BeZnCd$_{4}$Se$_{6}$ [Cm]
functional: GGA-PBEsol
lowest Γ-point phonon frequency excluding acoustic modes (imaginary reported as negative): 39.61 1/cm

SrCoS$_{2}$O$_{8}$ [C2/m], on the lattice of BaCoS2O8
functional: r²SCAN
remark: without LO-TO splitting
ω$_{max}$(Γ): 1197 1/cm

NiRhAl$_{2}$ [P3m1]
functional: HSE12+SOC
calculated band gap: 0.00 eV

Ti$_{4}$C$_{2}$GeCd [P-6m2]
functional: SevenNet-l3i5 (machine-learned potential)
volume: 14.3 Å³ per atom

AgSr$_{2}$Br$_{5}$ [C2/c]
functional: optB88-vdW
remark: doubtful: it includes the strain energy of another functional's geometry
E$_{form}$: -2.03 eV/atom

TiWSi$_{2}$O$_{8}$ [Imm2]
functional: r²SCAN+rVV10
remark: doubtful: the cell and its end members may not have kept one structure
ΔH$_{mix}$ relative to WSiO$_{4}$ (I41md) and TiSiO$_{4}$ (I41md): -23.00 meV atom⁻¹

NbGe2 [Fddd]
functional: GGA-PBEsol
density of states within about 0.2 eV of the Fermi energy: 0.430 states/eV per atom
polycrystalline shear modulus in the Voigt-Reuss-Hill approximation: 93.63 GPa
isotropic Young's modulus in the Voigt–Reuss–Hill (VRH) scheme: 233.4 GPa
Voigt-Reuss-Hill Poisson ratio ν$_{VRH}$: 0.246
v$_{L}$ (polycrystal): 5.805 km s⁻¹
v$_{t}$ (polycrystal): 3.367 km s⁻¹

LaAu$_{4}$Pd [F-43m]
functional: HSE
Voigt-Reuss-Hill Poisson ratio ν$_{VRH}$: 0.356
v$_{L}$ (polycrystal): 3.459 km s⁻¹
v$_{t}$ (polycrystal): 1.635 km s⁻¹
Debye characteristic temperature from elastic data: 201.7 K

RbErTe$_{2}$ [R-3m], on the lattice of KErTe2
functional: HSE
maximum local spin moment: 3.010 Bohr magnetons

ZrSiC2 [P63mc]
functional: TPSS
calculated band gap: 0.68 eV

CuMoO$_{4}$-III [P-1], -3% biaxial strain in the (010) plane
functional: r²SCAN
remark: not the ground state
lowest Γ-point phonon frequency excluding acoustic modes (imaginary reported as negative): 116.5 1/cm

Hf$_{4}$ZnSnO$_{2}$ [P-6m2]
functional: GGA-PBEsol
volume: 15.8 Å³ per atom